DFT results

compound & space group & system & method & result \\
\hline
GaAsSe & Pnma, #62 & (001) slab & r²SCAN+rVV10 & ionization potential 5.46 eV \\
Ag$_{16}$Ge$_{7}$SiO$_{24}$ & P1, #1 & - & r²SCAN, without spin-orbit coupling, over all directions & effective mass of electrons 0.46 mₑ \\
Mn5Si3-type Zr5Si3 & P63/mcm & - & r2SCAN & average energy of a set of vacancies 2.47 eV \\
CaS2O7 & P21/c & - & r2SCAN & average volume per atom 16.1 Å3/atom \\
gallium vanadate & I$\bar{4}$, #82 & (100) slab & r2SCAN & surface energy per unit area 0.66 J m⁻² \\
Ca$_{2}$Ga$_{3}$ & Immm, #71 & (011) slab & r2SCAN & work function 3.68 eV \\
CrRh$_{5}$ & Cmmm, #65 & - & OFR2 & average volume per atom 13.2 Å3/atom \\
Heusler Rh2CuSn & Fm-3m & (110) surface & RPA, on RPBE's structures & adsorption energy ΔE$_{ads}$ of O at the random-phase approximation (RPA) level 0.83 eV \\